compound  symmetry  case  functional  strain energy [meV atom⁻¹]  tension-positive uniaxial stress [GPa]
antiperovskite La3InO  Pm-3m  +2.25% uniaxial strain along [110]  SevenNet-l3i5 (machine-learned potential)  1.900  1.002